Calculated properties

Compound, Symmetry, System, Theory, Remark, Result
"p(2×1)-O/Mo(110) (0.5 ML, threefold hollow)", -, "F atom (in C2F3O2; bonded to C; one of 3 alike) of reacted CF3COOH (split into C2F3O2 (on Mo) and H (on Mo)), adsorbate coverage of 0.89 per nm²", r²SCAN+rVV10, other products may be lower, fluorine–carbon bond length 1.32 Å; height z (z = 0 at the top heavy atom of the adsorbate-free surface) 4.0 Å
"bare, unpassivated amorphous InGaZnO₄", -, "F atom (in C5HF6O2; bonded to C; one of 6 alike) of reacted hexafluoroacetylacetone (enol) (split into C5HF6O2 (on In and Zn) and H (on O)), adsorbate coverage of 0.86 per nm²", r²SCAN+rVV10, "one small patch, and a learned potential made the glass; other products may be lower", fluorine–carbon bond length 1.35 Å; height z (z = 0 at the top heavy atom of the adsorbate-free surface) 1.8 Å
amorphous Al2O3 with 7.2 OH per nm², -, "F atom (in a molecule with no bond to the surface; bonded to C; one of 3 alike) of intact adsorbed CF3COOH, coverage 0.90 per nm²", r²SCAN+rVV10, "one small patch, and a learned potential made the glass; the surface is metastable, as it has a lower form; at best metastable, as a reacted form is lower", fluorine–carbon bond length 1.35 Å; height z (z = 0 at the top heavy atom of the adsorbate-free surface) 0.3 Å
hydroxylated (-111) face of monoclinic-phase HfO₂ bearing 2.3 terminal and 2.3 bridging OH groups per square nanometer, -, "F atom (bonded to C; one of 2 alike) of intact adsorbed CHF3, adsorbate coverage of 0.76 per nm²", r²SCAN+rVV10, -, fluorine–carbon bond length 1.32 Å; height z (z = 0 at the top heavy atom of the adsorbate-free surface) 2.3 Å
α-quartz silicon(IV) oxide, "P3₂21, no. 154", "C_O-Fᵢ pair, charge state -1, C1 symmetry", HSE06 at r²SCAN's lattice, -, F–C bond length at the defect 1.435 Å
clean RuAl(110) slab, -, "F atom (in CF; bonded to C) of reacted CF2 (split into CF (on Ru) and F (on Al)), adsorbate coverage of 1.00 per nm²", r²SCAN+rVV10, other products may be lower, fluorine–carbon bond length 1.33 Å; height z (z = 0 at the top heavy atom of the adsorbate-free surface) 2.6 Å
gaseous trifluoroacetylacetone (enol) (Htfac), -, "F atom (bonded to C; one of 3 alike), isolated molecule", r²SCAN+rVV10, -, fluorine–carbon bond length 1.34 Å
amorphous Si3N4 with 4.3 NH2 and 4.3 NH per nm², -, "F atom (in C2F3O2; bonded to C; one of 3 alike) of reacted CF3COOH (split into C2F3O2 (on Si) and H (on N)), coverage 0.86 per nm²", r²SCAN+rVV10, "one small patch, and a learned potential made the glass; the surface is metastable, as it has a lower form; other products may be lower", fluorine–carbon bond length 1.34 Å; height z (z = 0 at the top heavy atom of the adsorbate-free surface) 2.6 Å
adsorbate-free CoSi₂(111) cut to expose an intact Si-Co-Si sandwich layer, -, "F atom (bonded to C) of intact adsorbed CF, adsorbate coverage of 0.91 per nm²", r²SCAN+rVV10, "at best metastable, as a reacted form is lower; a bond of the surface opens", fluorine–carbon bond length 1.39 Å; height z (z = 0 at the top heavy atom of the adsorbate-free surface) 2.2 Å
bare TiN(100), -, "F atom (in C4F5; bonded to C, and to Ti of the surface) of reacted hexafluorobutadiene (split into C4F5 (on Ti) and F (on Ti)), coverage 0.86 per nm²", r²SCAN+rVV10, other products may be lower, fluorine–carbon bond length 1.42 Å; bond length between adsorbate F and surface Ti 2.32 Å; height z (z = 0 at the top heavy atom of the adsorbate-free surface) 2.2 Å
"hydroxylated wurtzite ZnO(0001), with 5.6 bridging OH per nm²", -, "F atom (in C2F3O2; bonded to C; one of 3 alike) of the adsorbed product of the step OH* + CF3COOH → O2CCF3* + H2O, coverage 0.92 per nm²", r²SCAN+rVV10, the slab has an unscreened polarization field; the product may have lower forms, fluorine–carbon bond length 1.34 Å; height z (z = 0 at the top heavy atom of the adsorbate-free surface) 3.3 Å
clean NiSi(010) surface (indexed in Pnma with b as the shortest axis), -, "F atom (bonded to C; one of 6 alike) of intact adsorbed hexafluoroacetylacetone (enol), adsorbate coverage of 0.89 per nm²", r²SCAN+rVV10, "the thin slab distorts; the surface is metastable, as it has a lower form", fluorine–carbon bond length 1.34 Å; height z (z = 0 at the top heavy atom of the adsorbate-free surface) 3.2 Å